Calculated properties

FePd5 (R32) by DFT-r2SCAN -> d(log moment)/d(log volume) 0.09, K 185 GPa
Ni<sub>3</sub>AlO<sub>6</sub> (P-3m1) by r²SCAN+U -> d(log moment)/d(log volume) 1.06, K 163 GPa